Compound	Space group	System	Theory	Theoretical bandgap [eV]
(010)-oriented Cd₄HgSeTe₄ surface	Cm	9.1 Å thick film	TM	1.34
CaBiAsO₆	P312	-	r2SCAN	2.12
TaCoGe	P4̄3m	-	HSE06	0.00
PtCoRh₄Al₆	Amm2	-	HISS	0.00